Calculated properties

BiSb3P4S4 (P1); r²SCAN+D3(BJ); formation energy from the elements -0.10 eV atom⁻¹